Computed values

| Crystal | Symmetry | Functional | Remark | Result |
|---|---|---|---|---|
| FI5P3Rh3 | P31m | r2SCAN+D3(BJ) | doubtful; without LO-TO splitting | highest Γ-point phonon frequency 486 cm⁻¹ |
| In2SnSrZn | I4mm | PBEsol | - | mean atomic volume 25.9 Å³/atom |